1. sapphire (Al2O3), point defect C_{O}, charge 0, spin 1, about C2 symmetry, nucleus: Al with 5 O at 1.86 to 1.99 Å and 1 C at 1.94 Å, 1.94 Å from the atom with the most spin, mean of 2 alike: r2SCAN on HSE06 geometries quadrupole coupling constant CQ(²⁷Al) -10.5 MHz, atomic spin population (Voronoi partitioning) 0.026 electrons